Calculated properties

| compound | symmetry | system | theory | remark | result |
|---|---|---|---|---|---|
| S at the Cu(001)/TiN(001) coincidence interface | - | substituting on the most open Cu site, one solute atom per 0.83 nm², matched at 13:9 surface cells, rotated by 33.7°, TiN strained by 1.5% and 1.5% | DFT (r2SCAN) | not checked against measurements; an idealized interface, with no sites tried inside the TiN; the solute relaxes over 1 Å off that site | segregation energy from a substitutional site in bulk Cu (negative if bound) -0.89 eV |
| clean (100)-oriented TiN surface | - | reaction [C2F3O2]* + Ru(tmm)(CO)3 → [C2F3O2]Ru(tmm)(CO)2* + CO (Ru(tmm)(CO)3 = tricarbonyl(trimethylenemethane)ruthenium) at a full inhibitor layer of CF3COOH (bound by CF3COOH → C2O2F3* + ½ H2; 5.6 per nm²), 1.78 nm² cell | optB88-vdW//r2SCAN+rVV10 | not checked against measurements; from a constrained structure, not a true saddle; its electronic state is in doubt | activation barrier (from the adsorbed state) 7.80 eV |
| (0001)-oriented α-Al₂O₃ with its surface hydroxylated to 15.3 bridging OH per nm² | - | surface O atom (bonded to H and 2 Al, and to Ga of the adsorbate; donating 2 H bonds to O; level with the adsorbate-free surface's top heavy atom) beside intact adsorbed GaCl, coverage 0.73 per nm² | HSE06 ΔSCF on r2SCAN+rVV10 geometries | its lab check passed, but had no case like this; partly dissociated, with a bond stretched by over 18% | core-level O 1s binding energy (from the vacuum level of the adsorbate-free surface, calibrated to one measured line) 535.63 eV; core-level O 1s binding-energy shift (relative to the substrate's own line) 1.47 eV |
| gaseous AuBr3 | - | name: gold tribromide | ωB97X-D3(BJ) | - | harmonic wavenumber (mode 1 of 6 in ascending order) 39 cm-1; harmonic wavenumber (mode 2 of 6 in ascending order) 82 cm-1; harmonic wavenumber (mode 3 of 6 in ascending order) 83 cm-1; harmonic wavenumber (mode 4 of 6 in ascending order) 241 cm-1; harmonic wavenumber (mode 5 of 6 in ascending order) 281 cm-1; harmonic wavenumber (mode 6 of 6 in ascending order) 296 cm-1 |
| clean Ru(0001) | - | reaction HfCl4 → HfCl3* + Cl* at a full inhibitor layer of benzotriazole (bound by benzotriazole → C6H5N3*; 1.9 per nm²), less one molecule per cell,, 1.57 nm² cell | rev-vdW-DF2//r2SCAN+rVV10 | not checked against measurements | transition-state energy (relative to the separated reactants) -2.57 eV; activation barrier (from the adsorbed state) 0.06 eV; shift of the transition-state energy by the inhibitor (inhibited less uninhibited surface, each at its best site) -0.25 eV; reaction energy (from the separated reactants to the adsorbed products) -2.61 eV |
| adsorbed AlBrI₃ on Al-terminated Al₃Ti(110) | - | - | rev-vdW-DF2 | - | net Bader charge on the adsorbate -0.75 e; work function change on adsorption (one adsorbate per 1.4 nm²) 0.63 eV; highest harmonic wavenumber of the adsorbate 421 cm-1 |
| RuSi | #221 | oxygen trapped by the silicon vacancy, O next to 1 Si, including the vacancy's formation, O taken from H2O with release of H2, removed Si referred to the pure element | PBEsol on rescaled r2SCAN geometries | not checked against measurements | solution energy (without zero-point energy) 4.18 eV; solution energy (with zero-point energy from r2SCAN) 3.96 eV |
| hydroxylated monoclinic HfO₂ (1̄11) facet with 2.3 terminal OH and 2.3 μ-OH groups per nm² | - | surface Hf atom (bonded to 6 O, and to I of the adsorbate; 1.5 Å below the adsorbate-free surface's top heavy atom) beside reacted HI (split into I (on Hf) and H (on O)), coverage 0.76 per nm² | PBEsol ΔSCF on r2SCAN+rVV10 geometries | its lab check passed, but had no case like this; other products may be lower; less sure for a transition metal in a compound | core-level Hf 4f7/2 binding-energy shift (relative to the substrate's own line) 0.02 eV |